Computed values

At the rev-vdW-DF2 level, Rh(CH3)(PF3)2 on Rh(111) shows a shortest adsorbate-surface Rh-Rh bond length of 2.50 Å, a shortest adsorbate-to-substrate P–Rh bond distance of 2.19 Å, an adsorbate Rh–C bond length of 2.08 Å, a r_max(Rh–P), adsorbate-internal bonds of 2.57 Å and a r_max(F–P), adsorbate-internal bonds of 1.62 Å.